Computed values

With PBE0@PBE, we obtain for a Li2 N2 Sn1(10-11) slab (space group P-3m1) (5.1 Å film) a CBM depth below vacuum of 2.3 eV. Calculations on a γ-Y₂Si₂O₇(010) slab (space group P2₁/c) (5.4 Å film) with PBEsol yield a CBM depth below vacuum of 2.5 eV. Calculations on a cubic GaAs(110) slab (8.0 Å film) with WC yield a CBM depth below vacuum of 3.9 eV. When it is measured, the electron affinity is 4.07 eV (single crystal, (110) face, photoelectric threshold minus gap). Calculations on a 3C-SiC(110) slab (9.2 Å film, hydrogen-capped) with PBE0@PBE yield a CBM depth below vacuum of 2.5 eV. Calculations on a 2D sheet of O4 Pb3 Sn1 (space group I4mm) (1 layer) with HSE06@PBE (remark: doubtful) yield a CBM depth below vacuum of 2.3 eV. With PBEsol, we obtain for the (10-10) surface of Cd3Se2Te (space group P63mc) (7.6 Å film) a CBM depth below vacuum of 4.3 eV. With PBE0@PBE, we obtain for an Al1 As1 In2 P2(010) slab (space group Cm) (10.3 Å film) a CBM depth below vacuum of 3.6 eV. With PBE, we obtain for a Li1 N1 Zn1(110) slab (space group F-43m) (10.3 Å film) a CBM depth below vacuum of 3.0 eV. Calculations on a Ba2 La1 O6 Sb1(010) slab (space group C2/m) (12.1 Å film) with PBEsol yield a CBM depth below vacuum of 2.7 eV. With r2SCAN, we obtain for a H6 Li1 Na1 Si1(110) slab (space group F-43m) (5.0 Å film) a CBM depth below vacuum of 2.4 eV. Calculations on a Cu1 In1 Se2(11-20) slab (space group R3m) (8.2 Å film) with PBEsol yield a CBM depth below vacuum of 4.5 eV. Experimentally, Cu1 In1 Se2 (chalcopyrite, I-42d) has an electron affinity of 4.58 eV (300 K). With LDA, we obtain for an ordered Sc₀.₄In₀.₂Al₀.₄N(100) slab (space group C2/m) (8.8 Å film) a CBM depth below vacuum of 4.1 eV.